First-principles data

Calculations on interstitial Fe in diamond-cubic Ge (Fd-3m) (at the measured lattice, charge +1, spin 3/2, about C3v symmetry, nucleus: Ge with 4 Ge at 2.43 to 2.49 Å and 1 Fe at 2.57 Å, 2.57 Å from the atom with the most spin) with r2SCAN on HSE06 geometries (remark: the isotropic part lacks core polarization) yield an a_iso(⁷³Ge) of 0.58 MHz and a ⁷³Ge axial hyperfine parameter b (defined by A∥ = a + 2b) of 0.51 MHz. With PBEsol on HSE06 geometries, we obtain for Al on Ge's site next to a vacancy of O in rutile GeO2 (P42/mnm) (charge 0, spin 1/2, about C2v symmetry, nucleus: Ge with 5 O at 1.83 to 1.90 Å, with the most spin, mean of 2 alike) (remark: this charge is never the stable one; the isotropic part lacks core polarization) an a_iso(⁷³Ge) of -208 MHz and a ⁷³Ge axial hyperfine parameter b (defined by A∥ = a + 2b) of -5.84 MHz.